First-principles data

| Compound | Symmetry | Theory | Result |
|---|---|---|---|
| Sr$_{2}$MgPd$_{4}$Sb$_{3}$ | P$\bar{4}$m2, no. 115 | PET-MAD-S 1.6 (machine-learned potential) | elastic tensor component C$_{44}$ 22.47 GPa; Poisson's ratio (Voigt–Reuss–Hill average) 0.353; longitudinal sound velocity v$_{l}$ (polycrystalline) 3.899 km/s; aggregate shear-wave velocity V$_{S}$ 1.856 km/s; elastic-constant Debye temperature T$_{D}$ 219.4 K |
| TaWN | P4/nmm | r²SCAN | heat of formation -0.83 eV atom⁻¹ |